Calculated properties

Pca2_1 Hf0.5Zr0.5O2 (001) slab in vacuum (6 cation layers), polar axis c, Hf and Zr in alternate planes, with 4 H2O taken up on each face per 26 Å² cell, faces named by its polarization as cut; r²SCAN+rVV10 (remark: not checked against measurements; the film left that phase as it relaxed, and what it became depends on the search); layer-averaged bond length for cation layer 1 (layer 1 at the positive polar face) 2.125 Å; layer-averaged bond length for cation layer 2 (layer 1 at the positive polar face) 2.121 Å; layer-averaged bond length for cation layer 3 (layer 1 at the positive polar face) 2.118 Å; layer-averaged bond length for cation layer 4 (layer 1 at the positive polar face) 2.118 Å; layer-averaged bond length for cation layer 5 (layer 1 at the positive polar face) 2.121 Å; layer-averaged bond length for cation layer 6 (layer 1 at the positive polar face) 2.125 Å